ZrSSe, P_S defect in a sheet, 1 out of 12 by LDA (remark: doubtful: it includes the strain energy of another functional's geometry) => substitution energy 2.37 eV
ordered Ge0.5Sn1.5SiN4 in Pm by PBEsol => me* 0.24 m₀
Fe2CoAu in Pmmm by PBE => electronic DOS in a window of about ±0.2 eV centered on the Fermi energy 0.747 states/eV per atom, avg. Fermi velocity vF 3.382 10⁵ m/s, spin polarization near EF -51.76 %, Hill-averaged shear modulus GH 49.95 GPa, Young's modulus (Voigt–Reuss–Hill average) 135.6 GPa, largest on-site spin moment 2.706 μ_B
InAl6 in C2/m by PET-OMAD-S (machine-learned potential) => lowest Γ-point phonon frequency excluding acoustic modes (imaginary reported as negative) 55.18 cm^-1